Calculated properties

Q: What does DFT (PBEsol) give for LiGaMo2O8 in P-1?
A: The lowest Γ-point phonon frequency excluding acoustic modes (imaginary reported as negative) is 73.86 cm-1, the ε∞ (isotropic average) is 3.837 and the static refractive index n(0) averaged over directions is 1.959.

Task: estimate the DFT (PBE) result for orthorhombic Ga2SiO5 in Pnnm, #58 (biaxially strained by +0.5% in the (010) plane) (remark: doubtful).
Answer: hole effective mass mh* harmonically averaged over directions 4.246 m_e

Q: What does PW91 give for orthorhombic TiHfSrPbO6 in Pmm2, #25 (lattice fixed to that of BaSrHfTiO6)?
A: The calculated minimum direct energy gap is 2.703 eV.

Task: estimate the HSE06@PBE result for monoclinic ZrSiO4 in P2/c, #13.
Answer: calculated band gap 5.5 eV
In the lab, ZrSiO4 (amorphous) shows a band gap of 6.0 eV.

Q: What does DFT (PBEsol) give for monoclinic ordered PdGe0.25Si0.75 in P2_1, #4?
A: The mean density of states in a window of roughly ±0.4 eV centred on EF is 0.308 states/eV per atom.

Q: What does DFT (PBEsol) give for GeSi3 in Fmm2 (-1.5% uniaxial strain along [001], other dimensions held)?
A: The strain energy per atom is 1.907 meV atom⁻¹ and the axial stress under uniaxial loading (tensile positive) is -1.847 GPa.

Q: What does GW (G0W0@LDA) give for BaPbO2 in P4/mmm?
A: The calculated minimum direct energy gap is 1.336 eV.

Task: estimate the DFT (PBEsol) result for orthorhombic ordered Sc0.8In0.2N in Immm, #71 (biaxially strained by -1.5% in the (001) plane).
Answer: strain energy per atom 7.786 meV atom⁻¹ and average in-plane stress (σxx + σyy)/2 (tensile > 0) -7.143 GPa